formula & case & functional & remark & fraction of the CBM state localized on layer 1 from the bottom [%] & fraction of the CBM state localized on layer 2 from the bottom [%] & fraction of the CBM state localized on layer 3 from the bottom [%] & fraction of the CBM state localized on layer 4 from the bottom [%] \\
\hline
a 4-layer stack of WS2 in AbA CaC BcB CbC stacking & sites lettered from the bottom, anions in capitals & rev-vdW-DF2 with spin-orbit coupling & not checked against measurements & 7 & 29 & 52 & 12 \\
4L-MoSe2 (AbA/BcB/CaC/BcB) & stacking order: bottom → top, anions: uppercase & rev-vdW-DF2 with spin-orbit coupling & not checked against measurements & 27 & 39 & 24 & 11 \\
a 4-layer stack of BN in Ab Ba Ac Ca stacking & sites lettered from the bottom, anions in capitals & r2SCAN+rVV10 & not checked against measurements & 5 & 24 & 45 & 26 \\
multilayer MoS2 with 4 layers arranged as AbA–BcB–CaC–AcA & stacking order: bottom → top, anions: uppercase & r2SCAN+rVV10 & not checked against measurements & 100 & 0.00 & 0.00 & 0.00 \\
a 4-layer stack of WSe2 in AbA CaC BcB CbC stacking & sites lettered from the bottom, anions in capitals & r2SCAN+rVV10 & not checked against measurements & 5 & 23 & 46 & 26 \\
4-layer stack of InSe in AbbA CaaC AbbA BaaB stacking & stacking order: bottom → top, anions: uppercase & HSE06 on r2SCAN+rVV10 geometries & not checked against measurements & 19 & 30 & 32 & 20 \\